Computed values

- Cd2Mg2SeTe3 (No. 156): B1WC theoretical bandgap 2.11 eV
- Ga6PAs5 (R3): DFT (PBEsol) onset of the high-absorption region (α ≥ 10/μm) 1.987 eV, optical reflectivity at a wavelength of 589 nm 39.83 %, index of refraction at 589 nm 4.322, optical constant k at λ = 589 nm 0.639, index of refraction at 193 nm 1.103, optical constant k at λ = 193 nm 2.644
- CV2W (No. 63): DFT (PBEsol) electronic DOS in a window of about ±0.2 eV centered on the Fermi energy 0.504 states/eV per atom
- LuSbO4 (I41/amd): PBEsol+U theoretical bandgap 1.92 eV
- CdGeSe4Zn (No. 82), (001) plane strained biaxially by -4.5%, remaining dimensions unchanged: TASK electron effective mass 0.25 m0
- C2H18CdN2O12S2 (No. 2), (001) plane strained biaxially by +0.8%: DD-RSH-CAM theoretical minimum direct band gap 9.996 eV
- KNaO4Zn3 (No. 8): DFT (r2SCAN) smallest first-neighbour distance of zinc 1.895 angstrom, d_max from Zn to its first coordination shell 2.047 angstrom
- Cs2NaCoC6N6 (Fm-3m): GLLB-SC electron effective mass 6.61 m0
- Fe2Hf3Ti (No. 38): DFT (PBEsol) volumetric mass density 11.83 g/cm³, mean nearest-neighbour distance 2.655 angstrom, cell length a 4.392 angstrom, b 4.395 angstrom, lattice constant c 10.11 angstrom, mean Fe-site bond distance (CN = 8) 2.668 angstrom
- InSe (No. 139), (110) plane strained biaxially by -1%: DFT (r2SCAN) cell volume per atom 24.7 Å³/atom
- NiPt3Te4 (No. 69), (001) plane strained biaxially by +3%, remaining dimensions unchanged: DFT (PBEsol) electronic DOS in a window of about ±0.2 eV centered on the Fermi energy 0.195 states/eV per atom, E_strained − E_unstrained 22.07 meV per atom, mean in-plane stress (negative in compression) 4.420 GPa
- Co2FeInN (No. 123): hybrid DFT (HSE06) (remark: doubtful) ΔE_f 0.06 eV atom⁻¹
- AlCdPTe (No. 160): SevenNet-l3i5 (machine-learned potential) lowest q = 0 optical phonon frequency ν_opt (minus sign if imaginary) 64.27 cm^-1
- FeMnSn (No. 62), (001) plane strained biaxially by -3.6%, remaining dimensions unchanged: DFT (PBEsol) (remark: doubtful) E_strained − E_unstrained 40.53 meV per atom
- CCa2Fe2Sn2 (No. 12): PET-OMat-S (machine-learned potential) bulk modulus B_0 61 GPa
- SeZn (No. 194): DFT (PBEsol) electronic DOS in a window of about ±0.2 eV centered on the Fermi energy 0.159 states/eV per atom, mean magnitude of the group velocity on the Fermi surface 3.525 10⁵ m/s, Voigt–Reuss–Hill shear modulus 11.71 GPa, VRH-averaged elastic modulus E 33.54 GPa, elastic tensor component C11 110.2 GPa, elastic tensor component C12 73.77 GPa [measured: SeZn (F-43m): shear modulus = 29.1 GPa, Young's modulus = 67.2 GPa (polycrystal, 298 K, chemical vapour deposited)]
- C17H10FN3O2 (No. 2), 3 GPa: DD-r2SCANH theoretical bandgap 3.85 eV
- LiNb13O33 (No. 12): DFT (PBEsol) electron effective mass 0.82 m0
- Ba4ClHN2 (No. 166): MGGAC electron effective mass 0.76 m0
- CrPtTi2 (No. 40): DFT (r2SCAN) (remark: not the ground state; doubtful) cell volume per atom 15.2 Å³/atom
- HfPd (No. 51): BLYP theoretical bandgap 0.00 eV
- Au3BaCu2 (No. 191): hybrid DFT (HSE06) (remark: without LO-TO splitting) maximum zone-center phonon frequency (no LO-TO splitting) 197 cm^-1
- Ga3IrNi12 (No. 123): DFT (PBEsol) total magnetic moment per atom 0.20 μ_B/atom
- RuO2 (P42/mnm): DFT (LDA) electronic DOS in a window of about ±0.2 eV centered on the Fermi energy 0.571 states/eV per atom